[r2SCAN] molybdenum/boron phosphide (001) metal-semiconductor junction: interface energy = 1.15 J/m²